Conduction electrons in Bi10 Mo3 O24 in C2 was studied in HSE06+SOC, where its S (900 K, doping 1e+18 cm⁻³) equals -737 μV/K, its S (900 K, doping 1e+19 cm⁻³) equals -538 μV/K, its S (900 K, doping 1e+20 cm⁻³) equals -340 μV/K and its S (900 K, doping 1e+21 cm⁻³) equals -142 μV/K.
Experimentally, Mn1 Mo1 O6 Sr2 ((NH4)3FeF6 type, Fm-3m) has a density of 5.516 g/cm³ (X-ray density). Mn1 Mo1 O6 Sr2 in I4/m was studied in r2SCAN+U, where its energy above hull (E_hull) equals 21 meV atom⁻¹ and its crystal density equals 5.67 g/cm3.
monoclinic Li₂Fe(SO₄)₂ was studied in r2SCAN+U, where its single-axis rms displacement u_rms (Li, 298 K) equals 0.123 Å, its single-axis rms displacement u_rms (Fe, 298 K) equals 0.090 Å, its single-axis rms displacement u_rms (S, 298 K) equals 0.084 Å and its single-axis rms displacement u_rms (O, 298 K) equals 0.111 Å.
Cl8 Cr1 Li5 in Cmmm was studied in r2SCAN+U, where its square root of the a-axis mean-square displacement of Cl at 298 K equals 0.125 Å, its b-axis RMS displacement of Cl at 298 K equals 0.122 Å and its rms vibrational amplitude of chlorine in the c direction at 298 K equals 0.122 Å.